Calculated properties

At the LAK on r²SCAN geometries level, an O atom (bonded to 2 Ga and 1 Zn; 3.58 Å from the defect) at interstitial H (charge -1; as a hydroxyl; nearest metals Zn at 2.3 Å, Ga at 2.3 Å, In at 2.5 Å, Ga at 2.8 Å and In at 2.8 Å) in InGaZnO4 (amorphous, quench rate = 3 K/ps) (remark: such values missed their lab check; a learned potential made the glass; it may ionize in a larger cell; metals trap two of the electrons, and in HSE06 such forms are almost never as stable as charge +1) shows an electric quadrupole coupling constant C_Q of the O-17 nucleus of 5.28 MHz.